crystal & case & method & remark & E$_B$(Hf 4f7/2) (adsorbate-free surface E$_{vac}$ = 0, calibrated to one experimental line) [eV] \\
\hline
amorphous HfO2 with 6.7 OH per nm² & surface Hf atom (bonded to 6 O, and to O of the adsorbate; 3.3 Å below the adsorbate-free surface's top heavy atom) beside intact adsorbed tBuOH, coverage 0.84 per nm² & r2SCAN ΔSCF on r2SCAN+rVV10 geometries & its lab check passed, but had no case like this; one small patch, and a learned potential made the glass; its calibration, in a metal, may not carry over; less sure for a transition metal in a compound & 20.82 \\